First-principles data

When the (10-10) Zr8NO2 surface in P-3m1, trigonal (17.5 Å thin film) is calculated with HSE06, the computed bandgap energy is 0.00 eV.